| Crystal | Case | Method | Remark | Result |
|---|---|---|---|---|
| amorphous HfO2 on amorphous InGaZn4O7 | O atom (bonded to 1 Zn at 1.99 Å and 3 In at 2.13 to 2.40 Å; 4.7 Å from the defect's centre; 4.4 Å into the amorphous InGaZn4O7 from the interface) at an O vacancy with added NH (charge 0; 1.2 Å into the amorphous InGaZn4O7 from the interface) in a stack | HSE | one small model of the interface | net charge on O from ground-state IAO population analysis -0.98 e |
| gas-phase dissociative electron attachment e⁻ + LaH(OEt)2 → LaH(OEt) + OEt⁻ | - | ωB97M-V//ωB97X-D3(BJ) | not checked against measurements | 0 K thermochemical threshold energy 3.27 eV |
| Pbcn-phase ZrO2 with Ba and Ta substituting 6.25% and 12.5% of the cations, respectively | zero pressure, one Zr26Ta4Ba2O64 SQS | HSE06 on r²SCAN+rVV10 geometries | not checked against measurements | energy relative to the polar orthorhombic Pca2_1 phase -35.2 meV per formula unit |
| reaction HCOOH* → HCO* + OH* on Rh(111) precovered with 1.9 (EtCp) per nm² | cell cross-section 1.57 nm^2 | RPBE//rev-vdW-DF2 | not checked against measurements | reaction energy for separately adsorbed reactants and products 0.15 eV |
| the aqueous cleavage of the Hf-O bond of Hf(OH)3-OHf(OH)3 (a cluster model of HfO2) by H3PO4 | 3 further explicit waters, etchant at 1 mol/L, a path on which the metal first binds the new group | ωB97M-V/C-PCM//B3LYP-D4 | this method missed its lab check; the change with temperature is unreliable; the metal has fewer neighbors than in many solids, so may react far more easily than its film; the metal may hold too few waters; ωB97M-V's barriers on metals are below measured ones; forms with a further bridge, which can be much lower, were left out | log10(k_Eyring/s⁻¹) per bond at 80 °C with 1 mol/L etchant 4.3; log10(k_Eyring/s⁻¹) per bond at 160 °C with 1 mol/L etchant 5.9 |
| α-cristobalite SiO2(101) with 4.9 single silanols per nm² | reaction O-SiHCl2* + H2 → O-SiH2Cl* + HCl (co-reactant's ligand exchange; following O-H* + SiHCl3 → O-SiHCl2* + HCl; the grafted Si is bonded to one O of the surface), 1.63 nm² cell | transition-state theory on HSE06-D3(BJ)//r²SCAN+rVV10 | r2SCAN+rVV10 missed its lab check on barriers | common logarithm of the reaction rate in s⁻¹ per open site under 1 Torr of reactant gas at 100 °C -23.5; common logarithm of the reaction rate in s⁻¹ per open site under 1 Torr of reactant gas at 200 °C -17.7; common logarithm of the reaction rate in s⁻¹ per open site under 1 Torr of reactant gas at 300 °C -13.9; common logarithm of the reaction rate in s⁻¹ per open site under 1 Torr of reactant gas at 400 °C -11.2 |
| sixfold-coordinated site on the α-AlF3 (01-12) surface | top Al atom (originally bonded to 6 F) carrying 2 CH3 (the surface has 2 F fewer), 1.92 nm^2 surface supercell | r²SCAN+rVV10 | - | net Bader charge on the Al atom 2.53 e; combined Bader charge of the ligands -1.47 e; Δz(Al), outward positive 0.98 angstrom; minimum bond length of the Al atom to the surface 1.79 angstrom; number of remaining Al–surface bonds 3 |
| second transition state in the aqueous cleavage of the Si-O bond of Si(OH)3-OTi(OH)3 (a cluster model of a silicate of Ti) by water (helped by H3PO4) | 3 further explicit waters, etchant at 1 mol/L, associative path; at this point: Si-O breaks | B3LYP-D4/C-PCM | - | Si–O distance to the leaving group 2.279 angstrom; modulus of the imaginary frequency ωi 193 cm⁻¹ |
| gas-phase protolysis Pt(CH3)3Cp + N2H4 → Pt(NH2NH)(CH3)2Cp + CH4 | - | PBE0-D3(BJ)//ωB97X-D3(BJ) | the same calculation in ωB97M-V missed its lab check on transition metals' reaction enthalpies | ΔH_rxn at 298 K -1.5 kJ mol⁻¹ |
| gaseous SiHCl(N(CH3)2)2 | - | ωB97X-D3(BJ) | - | permanent electric dipole moment (μ) 2.28 D |
| CH3CH2I* dissociation to C2H5* and I* on Ru(0001) with 1.9 preadsorbed methylcyclopentadienyl groups per nm² | cell cross-section 1.59 nm^2 | optB88-vdW//rev-vdW-DF2 | not checked against measurements | reaction energy for separately adsorbed reactants and products -1.53 eV |
| otherwise H-covered GaN(0001)-2×2 with N adatoms | reaction OH* + H* → H2O(g) (recombinative desorption) at an adatom and the nearest rest atom (N-H and Ga-OH), 1.05 nm² cell | r²SCAN+rVV10 | this method missed its lab check on barriers; the saddle may be that of another motion | ΔE‡ 2.60 eV |
| substrate-free 1L 2H-MoTe2 with one Br adatom | - | HSE | such values missed their lab check | charge-state transition level (+/0) referenced to the VBM 0.29 eV; charge-state transition level (+/0) under the CBM 1.28 eV; absolute (+1/0) transition level (vacuum level = 0) -4.93 eV; charge-state transition level (0/-) referenced to the VBM 0.67 eV; charge-state transition level (0/-) under the CBM 0.90 eV; absolute (0/-1) transition level (vacuum level = 0) -4.54 eV |
| the third transition state in the aqueous cleavage of the Si-O bond of Si(OH)3-OSi(OSiH3)3 (a cluster model of SiO2) by water | 3 further explicit waters, in pure water, associative path; at this point: H transfer | B3LYP-D4/C-PCM | - | Si–O distance to the leaving group 1.891 angstrom; modulus of the imaginary frequency ωi 503 cm⁻¹ |
| AlN, layered hexagonal, buckling suppressed by constraint, cation-site dopants Mg (4.17%) and Ge (4.17%) | zero pressure, one Al44Mg2Ge2N48 SQS | r²SCAN+rVV10 | not checked against measurements | unit-cell dimension a 3.299 angstrom; unit-cell edge c 4.157 angstrom |
| a Ge dangling bond (backed by three Ge) near the interface of SiO2 on Ge(001) | 1.1 Å into the Ge from interface 2, total charge 0, reaction: Ge• + HF → Ge-F + H | r²SCAN | one path at one site in one model; a route with other bond changes is lower; not checked against measurements | ΔETS vs. DB⁰ + HF(g) 1.78 eV |